Simulation summary

At the r2SCAN + defect scattering theory level, a substitutional indium atom ($\mathrm{In_{Rh}}$) in Rh in Fm$\bar{3}$m shows a residual resistivity in the dilute limit of 3.16 μΩ cm per at.%.